Simulation summary

At the BEEF-vdW level, La2CCl in R-3m shows a calculated band gap of 0.00 eV.